monoclinic ordered In$_{0.6}$Ga$_{0.4}$As$_{0.3}$P$_{0.5}$Sb$_{0.2}$ [Cm, monoclinic]
functional: DFT (LDA)
remark: doubtful: it includes the strain energy of another functional's geometry
formation enthalpy: -0.16 eV/atom

hexagonal CsZnAs [P$\bar{6}$m2, hexagonal]
functional: RS-DDH
calculated largest eigenvalue gap in the neighborhood of the Fermi level: 1.063 eV
calculated energy separation between the highest filled and lowest empty states: 1.063 eV

monoclinic BaLa$_{5}$Sb$_{6}$(010) surface [C2/m, monoclinic], 6.9 Å film
functional: HSEsol
density of states within about 0.2 eV of the Fermi energy: 0.602 states/eV per atom

rhombohedral BaTl$_{2}$S$_{2}$ [R$\bar{3}$m, rhombohedral], Cd dopant on a Tl site ($\mathrm{Cd_{Tl}}$), 1 in 14
functional: r2SCAN+rVV10
calculated largest eigenvalue gap in the neighborhood of the Fermi level: 0.850 eV
calculated energy separation between the highest filled and lowest empty states: 0.417 eV

AgSeO3, sheet
functional: BLYP
density of states within about 0.4 eV of the Fermi energy: 0.429 states/eV per atom

L12 NbRu$_{3}$, Sc dopant on a Nb site ($\mathrm{Sc_{Nb}}$), 1 in 8
functional: PET-OMat-S (machine-learned potential)
energy of substitution: 0.36 eV

Ba2ZrTiO6 [P4mm], Bi substituting for Zr, 1 in 4
functional: DFT-PBEsol
remark: doubtful
net magnetic moment of the simulation cell (spin only): 0.333 Bohr magnetons
maximum site-projected spin moment: 0.055 Bohr magnetons

Zr6C3O2 [C2/m], neutral O vacancy, 33-atom cell
functional: DFT-HSE06
density of states within about 0.4 eV of the Fermi energy: 0.271 states/eV per atom

Ti3Mo2 [R-3m], (0001) surface, 13.7 Å film
functional: r2SCAN+SOC
E$_{surf}$: 2.45 J/m2

orthorhombic ScIn$_{2}$N$_{3}$(010) surface [Immm, orthorhombic], 7.0 Å film
functional: HSEsol
calculated min. direct gap: 1.478 eV

monoclinic ordered LaLuTeSe$_{0.5}$S$_{0.5}$ [P2/m, monoclinic]
functional: DFT-PBEsol
density of states within about 0.4 eV of the Fermi energy: 0.464 states/eV per atom
G$_{VRH}$: 30.74 GPa
VRH Young's modulus: 80.86 GPa
ω$_{max}$(Γ) of the simulation cell: 319.7 1/cm
excess enthalpy over a mechanical mixture of P2/m La$_{4}$Te$_{2}$SeS and P2/m Lu$_{4}$Te$_{2}$SeS: 67.59 meV atom⁻¹
Poisson's ratio from the Hill-averaged bulk and shear moduli: 0.315

hexagonal Nb$_{4}$ZnAlC$_{2}$ [P$\bar{6}$m2, hexagonal]
functional: HISS
density of states within about 0.4 eV of the Fermi energy: 0.347 states/eV per atom

Mg3Nb6O11 [P-3m1]
functional: DD-r2SCANH
calculated largest eigenvalue gap in the neighborhood of the Fermi level: 1.478 eV
calculated energy separation between the highest filled and lowest empty states: 1.478 eV

Ni2PtF8 [C2/m], (110) surface, 10.8 Å film
functional: DFT-HSE06
remark: not the ground state
calculated energy gap: 4.18 eV

orthorhombic ordered In$_{0.8}$Ga$_{0.2}$As$_{0.8}$Sb$_{0.2}$(100) surface [Imm2, orthorhombic], 8.6 Å film
functional: GAM
valence band maximum below the vacuum level: 4.58 eV

hexagonal V$_{4}$AlC$_{2}$P(11$\bar{2}$0) surface [P$\bar{6}$m2, hexagonal], 7.4 Å film
functional: DFT-r2SCAN
density of states within about 0.2 eV of the Fermi energy: 0.746 states/eV per atom

tetragonal ScHfP$_{2}$ [I4$_{1}$/amd, tetragonal], Zr dopant on a Hf site ($\mathrm{Zr_{Hf}}$), 1 in 8
functional: DFT-r2SCAN
energy of substitution: -0.26 eV

CrGe [P6/mmm], (10-10) surface, 18.6 Å film
functional: HISS
calculated energy gap: 0.00 eV

monoclinic PtSSe [C2/m, monoclinic], freestanding sheet, 3 layers
functional: HSE06+D3
remark: doubtful: the k-mesh, or the interpolation on it, may be too coarse
cleavage energy E$_{cl}$: 0.38 J/m2

tetragonal CrPd$_{14}$Te [P4/mmm, tetragonal], neutral Pd vacancy ($\mathrm{V_{Pd}}$) (site 3 of 5), 32-atom cell
functional: r2SCAN+rVV10
density of states within about 0.4 eV of the Fermi energy: 1.175 states/eV per atom
spin polarization near E$_{F}$: 22.63 %
maximum site-projected spin moment: 3.542 Bohr magnetons

orthorhombic SbAs$_{3}$Se$_{6}$ [Pmc2$_{1}$, orthorhombic]
functional: HSE06+D3
volume per atom: 25.5 Å³ per atom

Sr2Ca2FePtO8 [Amm2]
functional: DFT-r2SCAN
density of states within about 0.4 eV of the Fermi energy: 0.255 states/eV per atom
spin polarization near E$_{F}$: 5.16 %
maximum site-projected spin moment: 3.348 Bohr magnetons

WNbS4 [P-6m2], neutral Nb vacancy, 24-atom cell
functional: GFN1-xTB (tight binding)
density of states within about 0.4 eV of the Fermi energy: 0.493 states/eV per atom

orthorhombic Si$_{2}$CGe [Pmm2, orthorhombic], neutral Si vacancy ($\mathrm{V_{Si}}$) (site 5 of 6), 48-atom cell
functional: DFT-r2SCAN
largest atomic shift in the host crystal: 1.925 Å

tetragonal Y$_{5}$PtTe$_{4}$(110) surface [I4/mmm, tetragonal], 11.9 Å film
functional: DFT-r2SCAN
density of states within about 0.2 eV of the Fermi energy: 0.565 states/eV per atom

tetragonal Ti$_{4}$Nb$_{4}$Ir [I4/mmm, tetragonal]
functional: HSEsol
density of states within about 0.2 eV of the Fermi energy: 1.060 states/eV per atom

Pb3Sn2STe4 [R3m], (11-20) surface, 4.4 Å film
functional: DFT-HSE06
valence band maximum below the vacuum level: 5.06 eV

tetragonal HfCo$_{4}$As$_{2}$(100) surface [P4$_{2}$/mnm, tetragonal], 7.0 Å film
functional: DFT-PBEsol
density of states within about 0.2 eV of the Fermi energy: 1.197 states/eV per atom
spin polarization near E$_{F}$: -36.10 %
maximum site-projected spin moment: 1.659 Bohr magnetons

tetragonal ordered Hg$_{0.5}$Zn$_{0.5}$S [I$\bar{4}$2d, tetragonal]
functional: Stillinger-Weber (force field)
volume per atom: 22.3 Å³ per atom

Au7CuAl2 [I4/mmm], (100) surface, 4.1 Å film
functional: DFT-HSE06
calculated energy gap: 0.00 eV

hexagonal ScNbC$_{2}$(11$\bar{2}$0) surface [P6$_{3}$/mmc, hexagonal], 8.0 Å film
functional: HSE03
calculated energy gap: 0.00 eV

tetragonal Sc$_{2}$NbZn [P4/mmm, tetragonal]
functional: DFT-PBEsol
density of states within about 0.2 eV of the Fermi energy: 0.930 states/eV per atom
mean carrier speed at the Fermi energy: 2.745 10⁵ m/s
G$_{VRH}$: 43.84 GPa
VRH Young's modulus: 113.5 GPa
second-order elastic constant C$_{11}$: 145.3 GPa
second-order elastic constant C$_{12}$: 47.55 GPa